an O vacancy near the interface of SiO2 on relaxed Si0.5Ge0.5(001), 3.1 Å into the amorphous SiO2 from interface 1, at a site bonded to 2 Si | r²SCAN (remark: one site in one model; shallow levels aren't counted) | equilibrium defect charge state across the full band gap of Si0.5Ge0.5: 0.00 e